formula	space group	system	method	remark	result
4H-SiC	P63mc, No. 186	Fe incorporated on the Si sublattice (Fe_{Si}), 4H phase, h site of the Si sublattice, -1 charge state, spin moment 5 μB	PBEsol (partly with r²SCAN force constants) + T-matrix	not checked against measurements; the defect's scattering is probably a little low; a weak resonance can come from the cell's size; leaves out scattering by the defect's spin or reorientation	phonon frequency at the scattering resonance 6.0 THz
aqueous C2H5O7P2³⁻	-	singlet, closed by a hydrogen bond from an acidic OH to another of its oxygens, protonated at alcohol O and phosphoryl O; ligand, in any protonation state: 1-hydroxyethane-1,1-diphosphonate	ωB97M-V/SMD//B3LYP-D4 with no outer waters	-	orbital energy of the HOMO -8.967 eV; E(LUMO) (may correspond to a diffuse state) 1.136 eV; implicit-solvent free energy of solvation -1760.9 kJ mol⁻¹; dipole moment in the center-of-mass frame 5.48 D
amorphous Ga-Zn-O with Ga:Zn = 1:1	-	O atom (neighbours Ga at 1.85 Å (which has 4 O), Ga at 1.87 Å (3 O), Zn at 1.95 Å (4 O); 1.81 Å from the defect) at an O vacancy holding one H (charge -1; as H on metal; the missing O was bonded to 2 Ga and 1 Zn; nearest metals Ga at 1.9 Å, Zn at 1.9 Å, Ga at 2.4 Å, Zn at 3.2 Å and Ga at 3.3 Å)	r2SCAN	such values missed their lab check; a learned potential made the glass; metals trap two of the electrons, and in HSE06 such forms are almost never as stable as charge +1	C_Q (e²qQ/h) of ¹⁷O 5.25 MHz; EFG asymmetry parameter η 0.33
Cl solute atom in the Σ9 (221)/[1-10] symmetric tilt GB of face-centred cubic Rh	-	site of lowest segregation energy, one solute atom per 0.87 nm²	r2SCAN	-	shortest Cl–Rh interatomic distance involving the solute 2.34 Å; Bader charge on the Cl solute atom -0.41 e; atomic volume of the Cl solute (Voronoi) 15.8 Å3
freestanding (001)-oriented monoclinic HfO2 (P21/c) thin film with a thickness of 8 cation layers	-	pristine surfaces, 2D lattice optimized, areas of the initial as-cut cell	one-shot HSE06 on r²SCAN+rVV10 orbitals and geometries	this method missed its lab check; the k-mesh can miss a band edge	ionisation energy I from bulk Ev (mean of top and bottom faces) 8.67 eV
unpassivated Mo(110) surface	-	reaction OMe* + H* → MeOH (ligand's removal by adsorbed hydrogen; following MeOH → OMe* + H*), in-plane supercell area 1.12 nm²	rev-vdW-DF2//r²SCAN+rVV10	not checked against measurements	activation energy barrier (Ea) 1.82 eV; Ea,rev (from adsorbed products) 0.22 eV; effective energy barrier including the desorption step (largest climb from any state to any later state) 2.42 eV
rutile SnO2	P42/mnm, No. 136	Al incorporated on the Sn sublattice (Al_{Sn}), charge 0, spin 1/2, about C2v symmetry, nucleus: O with 1 Al at 1.95 Å and 2 Sn at 2.06 to 2.07 Å, 2.74 Å from the atom with the most spin, mean of 4 alike	PBEsol on HSE06 geometries	-	¹⁷O isotropic hyperfine coupling constant -2.70 MHz; axial component of the ¹⁷O hyperfine tensor, (A∥ − A_iso)/2 -9.56 MHz; nuclear quadrupole coupling constant of ¹⁷O 4.74 MHz; atomic spin population (Voronoi partitioning) 0.061 electrons
amorphous Al2O3 with 7.2 OH per nm²	-	tetrakis(dimethylamido)hafnium adsorbed on a full inhibitor layer of ethanol (bound by EtOH + OH* → C2H5O* + H2O; 5.4 per nm²), less one molecule per cell,, 1.11 nm² cell, gas at 10 Pa	transition-state theory on rev-vdW-DF2//r²SCAN+rVV10	not checked against measurements; one patch of a glass that a learned potential made; the slab has a lower form; with estimated vibrations	log10 of the equilibrium site occupancy (fraction of sites) by the intact molecule at 250 °C, neglecting reactions -8.7